When Co2NiCu5 (space group C2/m) is calculated with r2SCAN (remark: doubtful: it includes the strain energy of another functional's geometry), the formation energy per atom is 0.13 eV atom⁻¹.